Computed values

| Formula | Space group | System | measured | Method | Remark | Formation energy [eV per atom] |
|---|---|---|---|---|---|---|
| TiMnS2Br2 | Pmm2, orthorhombic | - | - | rev-vdW-DF2 | - | -1.16 |
| ordered Hg0.75Zn0.25 | Pm-3m, cubic | - | - | PBE+D4 | - | 0.10 |
| Sc6BN7 | C2/m, monoclinic | - | - | r2SCAN+rVV10 | - | -1.64 |
| Pb3ZrTi2O9 | Pm | - | - | DFT (LDA) | doubtful: it includes the strain energy of another functional's geometry | -2.67 |
| CrHfCN | R3m | - | - | DFT (PBEsol) | not the ground state | -0.84 |
| AgSbS2 | R3m | - | AgSbS2 (phase not stated): formation enthalpy = -103 kJ/mol, or -0.267 eV/atom (298 K, EMF) | vdW-DF | - | -0.25 |
| Si2CGe | P3m1, trigonal | - | - | r2SCAN+D3(BJ) | - | 0.33 |
| Zr2CN | R-3m, rhombohedral | - | - | DFT (r2SCAN) | - | -1.59 |
| lead titanium tin oxide Pb3Ti2SnO9 | P4mm, tetragonal | - | - | DFT (PBE) | doubtful: it includes the strain energy of another functional's geometry | -1.93 |
| strontium zirconium niobium oxide Sr2ZrNbO6 | P4/mmm, tetragonal | - | - | DFT (PBE) | doubtful: it includes the strain energy of another functional's geometry | -3.04 |
| Hf3ZrC3O | Pmmm | - | - | rSCAN | doubtful: it includes the strain energy of another functional's geometry | -1.63 |
| ordered GaP0.6As0.4 | R3m, rhombohedral | - | - | DFT (PBEsol) | - | -0.36 |
| nickel monosilicide | Pmmn, orthorhombic | - | NiSi (Pnma): formation enthalpy = -20.6 kcal/mol (298 K) | DFT (LDA) | doubtful: it includes the strain energy of another functional's geometry | -0.57 |
| lithium aluminum lead oxide LiAlPb2O6 | Pmm2, orthorhombic | - | - | DFT (PBE) | - | -1.31 |
| Sr4BiSb | Cmmm | - | - | PBE+D3(BJ) | - | -0.83 |
| Al3NPAs | P3m1, trigonal | - | - | DFT (PBE) | - | -0.49 |
| Mg2Pt3Zn | R-3m | - | - | DFT (PBE) | - | -0.66 |
| NbTa2CN2 | Cm, monoclinic | Cm site ordering, fraction of unlike pairs = 56% | - | optB88-vdW | doubtful: it includes the strain energy of another functional's geometry | -1.04 |
| Ga3As2Sb | I-4m2, tetragonal | - | - | DFT (PBEsol) | - | -0.22 |
| ordered Ga2Se1.5Te1.5 | C2/m, monoclinic | - | - | rev-vdW-DF2 | - | -0.27 |
| yttrium scandate | Pmm2, orthorhombic | - | - | DFT (PBE) | - | -3.28 |
| Si4C3Ge | P-43m, cubic | - | - | r2SCAN+rVV10 | doubtful: it includes the strain energy of another functional's geometry | 0.17 |
| ordered In0.4Al0.6Sb | R3m, rhombohedral | - | - | RPBE | - | -0.16 |
| indium chromium oxide InCr3O6 | R3, rhombohedral | - | - | PBE+U | - | -2.23 |